Computed values

| Compound | Symmetry | System | measured | Functional | Remark | Result |
|---|---|---|---|---|---|---|
| K₄CdBr₆ | No. 167 | Kᵢ⁰ center, vs. pure elements, 44 atoms/cell | - | DFT-PBEsol | - | formation energy 0.23 eV |
| HfNi₂Si₂ | No. 129 | Vac_Hf⁰ center, vs. pure elements, 40 atoms/cell | - | DFT-r2SCAN | - | formation energy 4.07 eV |
| PtIn₂ | No. 140 | (101) facet, 10.6 Å thin film | - | DFT-HSE06 | doubtful | density of states within about 0.2 eV of the Fermi level 0.376 states/eV per atom |
| Nb₄Mn₆SiGe | No. 164 | - | - | DFT-PBEsol | - | formation energy -0.39 eV/atom |
| Ag₃GeS₄ | No. 31 | - | - | PET-MAD-S 1.6 (machine-learned potential) | - | lowest optical phonon at the zone centre (negative if imaginary) 23.71 cm⁻¹ |
| YZr5Ti6Ir6 | P-1 | far pair | - | DFT-r2SCAN | doubtful: the cell, or its vacuum, may be too small for this result | interaction energy of the pair (negative for attraction) 0.005 eV |
| trigonal potassium lithium sulfate | - | Zn_Li center, 1 in every 6 substituted | - | DFT-HSE06 | - | computed widest gap near the Fermi level 3.344 eV; computed gap between filled and empty levels 2.042 eV; net spin moment of the cell 1 μB; largest spin moment on one atom 0.184 μB |
| GeSb2Te4 | R-3m | - | a = 4.25, c = 41 Å (trigonal) | DFT-r2SCAN | - | lattice constant a 4.295 Å; lattice constant c 39.26 Å |
| pentatitanium trisilicide | No. 193 | C_Si center, 16.7% C-doped | - | r²SCAN+D3(BJ)-ATM | - | density of states within about 0.4 eV of the Fermi level 0.633 states/eV per atom |
| Co6NiCu3 | P3m1 | - | - | PBEsol+DMFT | - | largest lasting moment of a d shell in the paramagnet 0.907 μB; largest instantaneous moment of a d shell 1.618 μB |
| Ir₅Sn₇ | No. 107 | Ru_Ir center (9-fold site), 1 in every 15 substituted | - | SevenNet-0 (machine-learned potential) | - | substitution energy 0.01 eV |
| Mn₅ZnGa₄ | No. 123 | - | - | HSE03 | doubtful | density of states within about 0.2 eV of the Fermi level 0.379 states/eV per atom |
| Ti3C2Si | P63/mmc | Hf substituting for Ti (3-fold site), 1 in 24 | - | DFT-PBEsol | - | density of states within about 0.4 eV of the Fermi level 0.298 states/eV per atom |
| La2Ni3Pd2Au2 | Fmm2 | - | - | WC | - | density of states within about 0.4 eV of the Fermi level 0.662 states/eV per atom |
| Zr₄NbPd₃ | No. 123 | (110) facet, 4.8 Å thin film | - | DFT-HSE06 | - | work function 3.84 eV |
| Cs₂MnCl₆ | No. 225 | - | - | vdW-DF-cx | - | largest spin moment on one atom 2.793 μB |
| La₆GeBi₂Te₃ | No. 12 | Laᵢ⁰ center, vs. pure elements, 36 atoms/cell | - | MACE-MPA-0 (machine-learned potential) | - | formation energy 2.68 eV |
| La₂NiCuGe₂ | No. 187 | - | - | DFT-PBEsol | - | density of states within about 0.2 eV of the Fermi level 0.656 states/eV per atom; shear modulus (Hill average) 37.22 GPa; Young's modulus (Hill average) 98.13 GPa; elastic constant C11 147.6 GPa; elastic constant C12 81.90 GPa; elastic constant C13 61.26 GPa |
| Zr₄P₃S | No. 166 | Ta_Zr center (next to 6 P), 1 in every 16 substituted | - | optB88-vdW | doubtful: the cells may differ in a second way, such as a distortion that only some of them made, so their differences needn't come from the stated change | density of states within about 0.4 eV of the Fermi level 0.444 states/eV per atom |
| ordered Hf₀.₅Ti₀.₅Se₂ | No. 74 | (110) facet, 7.7 Å thin film | - | DFT-PBEsol | - | surface energy 0.50 J/m2 |
| YbZnPb | - | (101̄0) surface slab, around 8 Å in thickness | - | HSE12 | - | computed band gap 0.00 eV |
| Pb₃Sn₂HgTe₆ | No. 6 | Sb_Te center (next to 5 Pb and 1 Sn), 1 in every 12 substituted | - | OFR2 | doubtful: the cells may differ in a second way, such as a distortion that only some of them made, so their differences needn't come from the stated change | density of states within about 0.4 eV of the Fermi level 0.335 states/eV per atom |
| InGaAl₂P₂Sb₂ | No. 8 | - | - | PET-OMAD-S (machine-learned potential) | - | bulk modulus 59 GPa |
| Hf₂TiN₂ | No. 12 | - | - | r²SCAN+rVV10 | - | density of states within about 0.4 eV of the Fermi level 0.413 states/eV per atom |